Calculated properties

Q: What does DFT-HSE06 give for CuAuLi8 (I41/a, no. 88)?
A: The computed bandgap is 0.00 eV.

Task: estimate the vdW-DF result for NaMg2AlSe4 (I-42m, no. 121).
Answer: effective mass of electrons 0.22 m_e

Task: estimate the TASK result for ZnPbHg4S2Se4 (Cm, no. 8).
Answer: computed bandgap 1.13 eV

Task: estimate the DFT-r2SCAN result for La4Y2Ge3Se3 (C2/m, no. 12).
Answer: average DOS within approximately ±0.4 eV of the Fermi level 0.322 states/eV per atom

Q: What does r²SCAN-L give for LuCu3P2 (P-3m1)?
A: The volume is 14.7 Å3/atom.

Q: What does r²SCAN+D4 give for Fr2AsOF5 (I4mm, no. 107) (uniaxial strain ∥ [110]: -2.4%, transverse dimensions constant) (remark: doubtful)?
A: The hole conductivity effective mass (directional harmonic mean) is 2.454 m_e.

Task: estimate the MS1 result for SnC2N2Se2 (P-1) (at 2 GPa) (remark: doubtful).
Answer: hole conductivity effective mass (directional harmonic mean) 0.528 m_e

Task: estimate the PET-OMat-S (machine-learned potential) result for Sc2MnRu3 (P-3m1, no. 164).
Answer: bulk elastic modulus 156 GPa